compound  space group  method  electron band mass [m_0]  expt.
Bi(SO3)F  P21/m  r²SCAN+rVV10  0.84  -
TiO2  Pbcn  r²SCAN, over all directions  2.22  TiO2 (anatase, I41/amd): electron mass = 1 m_e (smallest effective mass, slightly oxygen-deficient)
Cd3B4O9  Cmm2, no. 35  r²SCAN  0.44  -
Mg9Zn2O11HF  P21/m, no. 11  r²SCAN+rVV10, without spin-orbit coupling, over all directions  0.39  -
LiGe2As3O12  R-3c, no. 167  r²SCAN+rVV10  0.38  -
Pb3O2(OH)2  P-421c  r²SCAN, over all directions  1.39  -
BeSi4O9  Ccc2, no. 37  HSE06 with spin-orbit coupling where it matters, over all directions  0.52  -
calcite-type InBO3  R-3c, no. 167  HSE06 with spin-orbit coupling where it matters, over all directions  0.46  -
IrAsS  Pca21, no. 29  r²SCAN, without spin-orbit coupling, over all directions  0.68  -
ZnBe2O3  Cmc21  r²SCAN, without spin-orbit coupling, over all directions  0.46  -
GaNH2F2  P212121, no. 19  r²SCAN  0.49  -
Mg15ZnS16  P-42m  r²SCAN, without spin-orbit coupling, over all directions  0.28  -
Al10GaCu3O18  P1, no. 1  r²SCAN, without spin-orbit coupling, over all directions  0.61  -
Be8Zn2Se7S3  P2, no. 3  r²SCAN+rVV10, without spin-orbit coupling, over all directions  0.38  -
ZnHgMg2Se4  I-42m, no. 121  r²SCAN+rVV10, without spin-orbit coupling, over all directions  0.16  -
CdMg4O5  I4/m, no. 87  HSE06 with spin-orbit coupling where it matters, over all directions  0.33  -